r²SCAN predicts that the Bi dopant in an asymmetrical Σ9 [1-10] (111)/(-1-15) tilt grain boundary of FCC Cu (solute on the Cu site 1.2 Å away from the interface plane, boundary area of 1.00 nm² per solute atom) (remark: this method missed its lab check) has an energy of the segregated solute minus that of the solute on a substitutional site in bulk Cu of -0.71 eV.